Calculated properties

Q: What does r2SCAN meta-GGA give for the Zr-Rh-Au compound Zr3Rh2Au3 [P-62m]?
A: The intensity reflection coefficient at 450 nm is 50 %, the intensity reflection coefficient at 550 nm is 41 %, the intensity reflection coefficient at 633 nm is 55 % and the intensity reflection coefficient at 650 nm is 56 %.